Calculated properties

| Crystal | Space group | Case | Theory | Remark | Result |
|---|---|---|---|---|---|
| monoclinic HfO2 | P21/c | Tc on Hf's site, charge -2, spin 1/2, about C1 symmetry, nucleus: Hf with 7 O at 2.00 to 2.25 Å, 3.28 Å from the atom with the most spin | DD-PBE0 on HSE06 geometries | - | net spin on the atom (in its Voronoi cell) 0.000 electrons |
| amorphous Ga-Zn mixed oxide with a molar Ga-to-Zn ratio of 2:1 | - | O atom (bonded to 2 Ga and 1 Zn; 3.49 Å from the defect) at interstitial H (charge -1; as H on metal; nearest metals Ga at 1.6 Å, Ga at 2.5 Å, Zn at 2.6 Å, Ga at 2.9 Å and Ga at 3.1 Å) | HSE06 on r2SCAN geometries | such values missed their lab check; a learned potential made the glass; usually not the lowest form at this charge | quadrupole coupling C_Q of ¹⁷O 5.51 MHz |
| post-reaction complex for the gas-phase ligand metathesis GaH2(C2H5) + BH3 → GaH3 + BH2CH2CH3 | - | calculated as a singlet | ωB97X-D3(BJ) | - | entropy at 298 K and 1 bar relative to the separated reactants -162.1 J/(mol K); Ga-B distance (additional bond between the two reactants) 2.20 Å; Ga-B Mayer bond order (additional bond between the two reactants) 0.37; Ga-H distance (additional bond between the two reactants) 1.76 Å; Ga-H Mayer bond order (additional bond between the two reactants) 0.45; total Hirshfeld charge on the first reactant's atoms 0.14 e |
| non-crystalline In–Ga–Zn oxide with [In]:[Ga]:[Zn] = 5:1:6 | - | O atom (neighbours Zn at 2.00 Å (which has 4 O), Zn at 2.02 Å (4 O), In at 2.20 Å (6 O), In at 2.50 Å (5 O)), non-defective cell, melt-quench realization 6, spectrum broadened by 1 eV, photon energies calibrated using the experimental ZnO peak | r2SCAN with half a core hole | such values missed their lab check; a learned potential made the glass | onset of the O K-edge absorption (where the cross-section reaches 0.25 Mb) 531.31 eV; centroid of the O K-edge absorption (over 528 to 548 eV) 538.02 eV; peak energy of the O K-edge absorption (1st of 3 peaks) 534.5 eV; peak energy of the O K-edge absorption (2nd of 3 peaks) 536.9 eV; peak energy of the O K-edge absorption (3rd of 3 peaks) 545.1 eV |
| Si2N2O | - | N PKA, sinoite structure, c < b < a, PKA bonded to 3 Si, 200-atom supercell, 0 K, recoil along [-0.82 0.89 1], 38° from the direction to a bonded neighbor, impact parameter 1.0 Å with the O atom 2.5 Å ahead, single trajectory, PKA energy 20.6 eV | PBEsol on r2SCAN geometries | not checked against measurements | potential energy over the perfect crystal's (at the trajectory's highest frame) 15.49 eV |
| Si | - | tin–selenium complex (Sn(Si)–Se(Si)), charge +1, spin 1/2, about C3v symmetry, nucleus: Si with 4 Si at 2.35 to 2.36 Å, 8.15 Å from the atom with the most spin, mean of 3 alike | DD-PBE0 on HSE06 geometries | probably depends on the cell's size; the isotropic part lacks core polarization | isotropic ²⁹Si hyperfine coupling a -9.48 MHz; axial ²⁹Si hyperfine coupling b (A∥ = a + 2b) -0.20 MHz |
| amorphous In-Ga mixed oxide with a molar In-to-Ga ratio of 2:1 | - | O atom (bonded to 2 In and 1 Ga at 1.83 to 2.16 Å), melt-quench model no. 6, without defects | LAK on r2SCAN geometries | such values missed their lab check; a learned potential made the glass | quadrupole coupling C_Q of ¹⁷O 5.32 MHz |
| Ti | P6_3/mmc, #194 | gallium on a titanium site at an I2-type (0001) stacking fault | DFT-r2SCAN | this method probably overstates the magnetism | distance from Ga to its nearest atom (on the site nearest the fault plane) 2.866 Å; distance from Ga to its nearest atom (far from the fault) 2.836 Å; relaxation volume (far from the fault) -3.8 Å³ |